1. α-cristobalite SiO2(101) slab bearing 4.9 single silanols (≡Si-OH) per square nanometer of surface, band of the O-H stretch of weakly hydrogen-bonded OH bonded to Si (the higher in wavenumber of 2 such; 2 modes per cell) at the reacting site before the step O-H* + BCl3 → O-BCl2* + HCl, 1.6 nm² cell: rev-vdW-DF2 (remark: not checked against measurements) infrared intensity per cell for polarization perpendicular to the surface 6.0 km/mol